Li3NdBi2 intermetallic (P-3m1, no. 164) by DFT-r2SCAN => enthalpy of formation -0.9 eV per atom
hafnium zirconium nitride HfZr3N2 (Amm2, no. 38) by DFT (LDA) (remark: doubtful: it includes the strain energy of another functional's geometry) => enthalpy of formation -1.7 eV per atom
Ho2SbO2 (I4/mmm) by DFT-PBEsol => enthalpy of formation -2.6 eV per atom
BaEuCu2Ga4 intermetallic (Amm2, no. 38) by DFT-PBEsol => enthalpy of formation -0.4 eV per atom
Ba3CaMg2 intermetallic (P4/mmm, no. 123) by TM (remark: doubtful: it includes the strain energy of another functional's geometry) => enthalpy of formation 0.0 eV per atom
barium gold aluminum germanide BaAuAl2Ge (I4mm, no. 107) by DFT-PBEsol => enthalpy of formation -0.6 eV per atom
TiPtAu intermetallic (P4/nmm, no. 129) by DFT-HSE06 (remark: doubtful: it includes the strain energy of another functional's geometry) => enthalpy of formation -0.8 eV per atom
zinc cadmium sulfide Zn5Cd3S8 (Cm, no. 8) by BLYP (remark: doubtful: it includes the strain energy of another functional's geometry) => enthalpy of formation -0.8 eV per atom
La4AuBr5 (C2/m) by DFT-r2SCAN => enthalpy of formation -1.8 eV per atom
strontium copper selenide SrCu2Se2 (P-3m1, no. 164) by N12 (remark: doubtful: it includes the strain energy of another functional's geometry) => enthalpy of formation -0.7 eV per atom
Pt6CuNi3Al6 (I4mm) by DFT-PBEsol => enthalpy of formation -0.5 eV per atom
Cd4ZnSTe4 (Imm2, no. 44) by vdW-DF3-opt1 (remark: doubtful: it includes the strain energy of another functional's geometry) => enthalpy of formation -0.4 eV per atom
C3Sn3Si2 (Cm, no. 8) by PBEsol+D3(BJ) (remark: doubtful: it includes the strain energy of another functional's geometry) => enthalpy of formation 0.6 eV per atom
Ta3NbNi16Al4 intermetallic (P-43m, no. 215) by BEEF-vdW (remark: doubtful: it includes the strain energy of another functional's geometry) => enthalpy of formation -0.3 eV per atom
cesium indium bromide Cs2InBr5 (I4mm, no. 107) by DFT-PBEsol => enthalpy of formation -1.5 eV per atom
Mg2LaInSi (I4mm) by DFT-PBEsol => enthalpy of formation -0.4 eV per atom
TaNi2Al3 intermetallic (P4/mmm, no. 123) by DFT (LDA) (remark: doubtful: it includes the strain energy of another functional's geometry) => enthalpy of formation -0.6 eV per atom
Zr3PdNiCuAl3 (P-6, no. 174) by DFT-HSE06 => enthalpy of formation -0.7 eV per atom
CrCo5 intermetallic (Amm2, no. 38) by DFT-PBEsol (remark: doubtful) => enthalpy of formation 0.0 eV per atom
Cu8SiGe (P4/m, no. 83) by optB86b-vdW => enthalpy of formation 0.0 eV per atom
CdHgAsBr (Pmma, no. 51) by r2SCAN+D3(BJ) => enthalpy of formation -0.5 eV per atom
zirconium germanide Zr2Ge (P-62m, no. 189) by PET-OMAD-S (machine-learned potential) => enthalpy of formation -0.8 eV per atom
W3P2N (P-62c, no. 190) by vdW-DF2 (remark: doubtful: it includes the strain energy of another functional's geometry) => enthalpy of formation 0.1 eV per atom
scandium molybdenum oxide ScMoO2 (R-3m, no. 166) by vdW-DF-cx (remark: doubtful: it includes the strain energy of another functional's geometry) => enthalpy of formation -2.3 eV per atom